{"formula": "amorphous SiO2 with 4.1 F per nm²", "case": "HfCl4 adsorbed, 1.45 nm² cell", "xc": "transition-state theory on rev-vdW-DF2//r2SCAN+rVV10", "remark": "not checked against measurements; one patch of a glass that a learned potential made; the slab has a lower form", "log10 of the rate coefficient for molecular desorption in s⁻¹ at 150 °C": 12.4}